Calculated properties

stannite copper zinc germanium selenide, at the r2SCAN geometry
functional: G₀W₀@HSE06
calculated band gap: 1.11 eV
lab value: Cu2ZnGeSe4 (tetragonal): band gap 1.63 eV

monoclinic lanthanum magnesium titanate (P2$_{1}$/c), at the r2SCAN geometry
functional: G₀W₀@r2SCAN
calculated band gap: 5.22 eV

orthorhombic Ta$_{2}$Ru$_{3}$Sn (Pmmm)
functional: HSE06
calculated band gap: 0.00 eV

Na4Y3MnS8 (R-3m)
functional: HSE06
calculated band gap: 0.22 eV